beta-MoMgO4 by harmonic phonons in HSE06 (as a correction to r²SCAN's) => HSE06 rms displacement of O along one axis at 298 K 0.112 Å, average vibrational frequency of oxygen atoms with the HSE06 hybrid functional 454 1/cm